When In₂Te [Cmcm] is calculated with HSE12s, the density of states within about 0.2 eV of the Fermi level is 0.308 states/eV per atom. When the V₂WFe(110) surface [Fm3̄m] (4.2 Å thin film) is calculated with HSE12, the density of states within about 0.2 eV of the Fermi level is 0.686 states/eV per atom. When the Sr₂AgGa(110) surface [P4/mmm] (13.5 Å thin film) is calculated with AM05 (remark: doubtful), the density of states within about 0.2 eV of the Fermi level is 0.779 states/eV per atom. When the V₃Al(110) surface [P4/mmm] (4.3 Å thin film) is calculated with SOGGA, the density of states within about 0.2 eV of the Fermi level is 1.505 states/eV per atom. When Pd₄AuIn [C2/m] is calculated with GGA-PBEsol, the density of states within about 0.2 eV of the Fermi level is 0.483 states/eV per atom, the shear modulus (Hill average) is 51.60 GPa, the Young's modulus (Hill average) is 141.2 GPa, the Poisson's ratio (Hill average) is 0.368, the longitudinal speed of sound in a polycrystal is 4.356 km/s and the transverse speed of sound in a polycrystal is 1.989 km/s. When the (100) surface of Fe2PtNi [I4/mmm] (7.3 Å film) is calculated with r²SCAN, the density of states within about 0.2 eV of the Fermi level is 0.820 states/eV per atom, the spin polarisation near the Fermi level is -71.19 % and the largest spin moment on one atom is 3.335 μB. When Sr₅AgZn₄ [P4/mmm] is calculated with GGA-PBEsol, the density of states within about 0.2 eV of the Fermi level is 0.696 states/eV per atom. When the Y₄N₃(100) surface [I4/mmm] (4.9 Å thin film) is calculated with HSE, the density of states within about 0.2 eV of the Fermi level is 0.594 states/eV per atom. We ran HISS on the (100) surface of Fe7Si [I4/mmm] (5.9 Å film) (remark: doubtful: the cells may be in different spin or electronic states, so their differences needn't come from the stated change) and found that its density of states within about 0.2 eV of the Fermi level is 0.188 states/eV per atom, its spin polarisation near the Fermi level is 3.81 % and its largest spin moment on one atom is 3.189 μB. We ran GGA-PBEsol on the CoCuSn₄(101) surface [P4/mmm] (7.2 Å thin film) and found that its density of states within about 0.2 eV of the Fermi level is 0.548 states/eV per atom. When the Nb₆Mo₅Ru(001) surface [Immm] (20.3 Å thin film) is calculated with r²SCAN, the density of states within about 0.2 eV of the Fermi level is 0.665 states/eV per atom. When the VNi(101) surface [P4/nmm] (10.3 Å thin film) is calculated with HSE, the density of states within about 0.2 eV of the Fermi level is 0.553 states/eV per atom. When the (111) surface of V [Im-3m] (7.7 Å film) is calculated with r²SCAN-L, the density of states within about 0.2 eV of the Fermi level is 1.531 states/eV per atom. When Y₃ScIn₄ [P4/mmm] is calculated with HSE12s, the density of states within about 0.2 eV of the Fermi level is 0.440 states/eV per atom. When the (100) surface of LaCu2P2 [P4/nmm] (8.4 Å film) is calculated with HSE, the density of states within about 0.2 eV of the Fermi level is 0.116 states/eV per atom. When the Mn₆Ge₂P(101̄0) surface [P6̄2m] (10.9 Å thin film) is calculated with HSE, the density of states within about 0.2 eV of the Fermi level is 0.447 states/eV per atom, the spin polarisation near the Fermi level is -29.72 % and the largest spin moment on one atom is 4.023 μB.